First-principles data

Within Meep, on r²SCAN+rVV10 with the gap of HSE06, AlSb3O6 (P21) is found to have a wire-grid polarizer extinction ratio at 193 nm of 41.0 dB and a WGP transmission T (λ = 193 nm) of 28 %. Within Meep, on r²SCAN with the gap of HSE06, tetragonal Gd₂Y₂O₄TeCl₂ (No. 139) is found to have a wire-grid polarizer extinction ratio at 193 nm of 35.3 dB and a WGP transmission T (λ = 193 nm) of 24 %. Within Meep, on r²SCAN+rVV10 with the gap of HSE06, orthorhombic ZnIn₄ON₄ (No. 36) is found to have a wire-grid polarizer extinction ratio at 193 nm of 45.2 dB and a WGP transmission T (λ = 193 nm) of 28 %. Within Meep, on r²SCAN with the gap of HSE06, monoclinic Ba₃Sr₂Ge₂N₆ (No. 12) is found to have a wire-grid polarizer extinction ratio at 193 nm of 53.9 dB and a WGP transmission T (λ = 193 nm) of 28 %. trigonal MgZrTe₂IBr (No. 156) was studied in Meep, on r²SCAN+rVV10, where its wire-grid polarizer extinction ratio at 193 nm equals 37.8 dB and its WGP transmission T (λ = 193 nm) equals 27 %. tetragonal CuAu₂O₄ (No. 88) was studied in Meep, on r²SCAN+U with the gap of HSE06, where its wire-grid polarizer extinction ratio at 193 nm equals 27.7 dB and its WGP transmission T (λ = 193 nm) equals 28 %. Within Meep, on r²SCAN+rVV10 with the gap of HSE06, orthorhombic GeSb₂O₅ (No. 36) is found to have a wire-grid polarizer extinction ratio at 193 nm of 33.3 dB and a WGP transmission T (λ = 193 nm) of 26 %. Within Meep, on r²SCAN with the gap of HSE06, monoclinic Ba₂Sr₃Ge₂N₆ (No. 15) is found to have a wire-grid polarizer extinction ratio at 193 nm of 49.2 dB and a WGP transmission T (λ = 193 nm) of 27 %.